{"formula": "first transition state in the aqueous cleavage of the Si-O bond of Si(C3H7)(OH)2-OSiH3 (a cluster model of a low-k film or a silane's monolayer) by water (helped by H3PO4)", "case": "3 further explicit waters, etchant at 1 mol/L, associative path; at this point: Si-O forms", "xc": "ωB97M-V/SMD//B3LYP-D4", "Si-O Wiberg bond order (bond to the leaving group)": 0.59, "intrinsic atomic orbital charge on the central Si [e]": 1.75, "intrinsic atomic orbital charge on the leaving O [e]": -1.00, "Si-O Wiberg bond order (forming bond)": 0.25}
{"formula": "INT2 for Si–O bond cleavage in SiF3-OSi(OH)3 (SiO2 cluster model) by aqueous H2PO4⁻", "case": "3 further explicit waters, etchant at 1 mol/L, associative path; at this point: adduct", "xc": "ωB97M-V/SMD//B3LYP-D4", "Si-O Wiberg bond order (bond to the leaving group)": 0.58, "intrinsic atomic orbital charge on the central Si [e]": 1.95, "intrinsic atomic orbital charge on the leaving O [e]": -1.04}
{"formula": "third transition state in the aqueous cleavage of the Si-O bond of Si(NHSiH3)2(OH)-OSiH3 (a cluster model of silicon oxynitride) by water (helped by H3PO4)", "case": "3 further explicit waters, etchant at 1 mol/L, associative path; at this point: H transfer", "xc": "ωB97M-V/SMD//B3LYP-D4", "Si-O Wiberg bond order (bond to the leaving group)": 0.44, "intrinsic atomic orbital charge on the central Si [e]": 1.80, "intrinsic atomic orbital charge on the leaving O [e]": -0.90}
{"formula": "TS2 (Si(OH)2F-OSi(OH)3 + H2SO4, Si–O cleavage, SiO2 cluster model, aq.)", "case": "3 further explicit waters, etchant at 1 mol/L, its parts already together, associative path; at this point: H transfer", "xc": "ωB97M-V/SMD//B3LYP-D4", "Si-O Wiberg bond order (bond to the leaving group)": 0.38, "intrinsic atomic orbital charge on the central Si [e]": 1.93, "intrinsic atomic orbital charge on the leaving O [e]": -0.92}
{"formula": "first transition state in the aqueous cleavage of the Si-O bond of SiF3-OGe(OH)3 (a cluster model of SiGe's oxide) by HF with H3O⁺", "case": "3 further explicit waters, etchant at 1 mol/L, its parts already together, associative path; at this point: Si-F forms and H transfer", "xc": "ωB97M-V/SMD//B3LYP-D4", "Si-O Wiberg bond order (bond to the leaving group)": 0.77, "intrinsic atomic orbital charge on the central Si [e]": 2.09, "intrinsic atomic orbital charge on the leaving O [e]": -0.97, "Si-F Wiberg bond order (forming bond)": 0.16}
{"formula": "intermediate in the aqueous cleavage of the Si-O bond of Si(OH)3-OSiH3 (a cluster model of SiO2) by F⁻ with NH4⁺", "case": "3 further explicit waters, etchant at 1 mol/L, its parts already together, associative path; at this point: adduct", "xc": "ωB97M-V/SMD//B3LYP-D4", "Si-O Wiberg bond order (bond to the leaving group)": 0.53, "intrinsic atomic orbital charge on the central Si [e]": 1.90, "intrinsic atomic orbital charge on the leaving O [e]": -1.02, "Si-F Wiberg bond order (new bond)": 0.47}
{"formula": "second intermediate in the aqueous cleavage of the Si-O bond of Si(OH)F2-OSiH3 (a cluster model of SiO2) by HF with H3O⁺", "case": "3 further explicit waters, etchant at 1 mol/L, its parts already together, associative path; at this point: adduct", "xc": "ωB97M-V/SMD//B3LYP-D4", "Si-O Wiberg bond order (bond to the leaving group)": 0.44, "intrinsic atomic orbital charge on the central Si [e]": 2.04, "intrinsic atomic orbital charge on the leaving O [e]": -0.87}
{"formula": "intermediate in the aqueous cleavage of the Si-O bond of SiH(OH)2-OSiH3 (a cluster model of hydrogen silsesquioxane) by acid hydrolysis with H3O⁺", "case": "3 further explicit waters, etchant at 1 mol/L, associative path; at this point: adduct", "xc": "ωB97M-V/SMD//B3LYP-D4", "Si-O Wiberg bond order (bond to the leaving group)": 0.39, "intrinsic atomic orbital charge on the central Si [e]": 1.64, "intrinsic atomic orbital charge on the leaving O [e]": -0.84}
{"formula": "second transition state in the aqueous cleavage of the Si-O bond of SiF3-OSO2OH (a cluster model of SiO2 in sulfuric acid) by water (helped by H3PO4)", "case": "3 further explicit waters, etchant at 1 mol/L, associative path; at this point: Si-O forms", "xc": "ωB97M-V/SMD//B3LYP-D4", "Si-O Wiberg bond order (bond to the leaving group)": 0.61, "intrinsic atomic orbital charge on the central Si [e]": 2.05, "intrinsic atomic orbital charge on the leaving O [e]": -0.95}
{"formula": "the first transition state in the aqueous cleavage of the Si-O bond of SiF-O at a corner of the cube Si8O12, whose other corners bear H (a cluster model of SiO2) by H3PO4", "case": "3 further explicit waters, etchant at 1 mol/L, associative path; at this point: Si-O forms", "xc": "ωB97M-V/SMD//B3LYP-D4", "Si-O Wiberg bond order (bond to the leaving group)": 0.70, "intrinsic atomic orbital charge on the central Si [e]": 1.96, "intrinsic atomic orbital charge on the leaving O [e]": -1.00, "Si-O Wiberg bond order (forming bond)": 0.26}
{"formula": "transition state in the aqueous cleavage of the Si-O bond of Si(CH3)3-OSiH3 (a cluster model of a low-k organosilicate) by water", "case": "3 further explicit waters, in pure water, direct path with no adduct; at this point: Si-O forms, Si-O breaks and 4 H transfers", "xc": "ωB97M-V/SMD//B3LYP-D4", "Si-O Wiberg bond order (bond to the leaving group)": 0.06, "intrinsic atomic orbital charge on the central Si [e]": 1.55, "intrinsic atomic orbital charge on the leaving O [e]": -1.12, "Si-O Wiberg bond order (forming bond)": 0.51}
{"formula": "fourth transition state in the aqueous cleavage of the Si-O bond of SiF3-OB(OH)3⁻ (a cluster model of borosilicate glass) by H3PO4", "case": "3 further explicit waters, etchant at 1 mol/L, associative path; at this point: 2 H transfers", "xc": "ωB97M-V/SMD//B3LYP-D4", "Si-O Wiberg bond order (bond to the leaving group)": 0.42, "intrinsic atomic orbital charge on the central Si [e]": 1.94, "intrinsic atomic orbital charge on the leaving O [e]": -0.73}